Calculated properties

| crystal | symmetry | functional | result |
|---|---|---|---|
| rhombohedral BaLaTe2 | R-3m | MACE-MPA-0 (machine-learned potential) | C44 37.91 GPa; Voigt-Reuss-Hill Poisson ratio ν_VRH 0.270; polycrystalline longitudinal elastic wave velocity v_l 3.541 km s⁻¹; polycrystalline transverse sound velocity 1.989 km s⁻¹; Debye temperature Θ_D from the average sound velocity 195.8 K |
| BaRhCu2 | R-3m | PET-OMAD-S (machine-learned potential) | C44 9.26 GPa; Voigt-Reuss-Hill Poisson ratio ν_VRH 0.344 |
| trigonal InMnGaF6 | P312 | PET-OMat-S (machine-learned potential) | C44 9.75 GPa; Voigt-Reuss-Hill Poisson ratio ν_VRH 0.337; polycrystalline longitudinal elastic wave velocity v_l 3.587 km s⁻¹; polycrystalline transverse sound velocity 1.778 km s⁻¹; Debye temperature Θ_D from the average sound velocity 229.6 K |
| tetragonal Ag4SnSe5 | I4/m | MACE-MPA-0 (machine-learned potential) | C44 14.83 GPa; Voigt-Reuss-Hill Poisson ratio ν_VRH 0.342; polycrystalline longitudinal elastic wave velocity v_l 3.304 km s⁻¹; polycrystalline transverse sound velocity 1.617 km s⁻¹; Debye temperature Θ_D from the average sound velocity 192.8 K |
| tetragonal AgBS2 | I-42d | r2SCAN | C44 17.14 GPa; Voigt-Reuss-Hill Poisson ratio ν_VRH 0.385; polycrystalline longitudinal elastic wave velocity v_l 5.302 km s⁻¹; polycrystalline transverse sound velocity 2.297 km s⁻¹; Debye temperature Θ_D from the average sound velocity 305.9 K |
| CaPtCuGa2 | I-4m2 | PET-OMAD-S (machine-learned potential) | C44 23.28 GPa; Voigt-Reuss-Hill Poisson ratio ν_VRH 0.394; polycrystalline longitudinal elastic wave velocity v_l 3.611 km s⁻¹; polycrystalline transverse sound velocity 1.511 km s⁻¹; Debye temperature Θ_D from the average sound velocity 194.8 K |
| tetragonal Mg4Rh3Cu | I4/mmm | SevenNet-0 (machine-learned potential) | C44 60.80 GPa; Voigt-Reuss-Hill Poisson ratio ν_VRH 0.356; polycrystalline longitudinal elastic wave velocity v_l 4.922 km s⁻¹; polycrystalline transverse sound velocity 2.326 km s⁻¹; Debye temperature Θ_D from the average sound velocity 313.6 K |
| tetragonal Ag2Cu3 | P4/mmm | MEAM (force field) | C44 73.37 GPa; Voigt-Reuss-Hill Poisson ratio ν_VRH 0.331; polycrystalline longitudinal elastic wave velocity v_l 4.494 km s⁻¹; polycrystalline transverse sound velocity 2.259 km s⁻¹; Debye temperature Θ_D from the average sound velocity 314.5 K |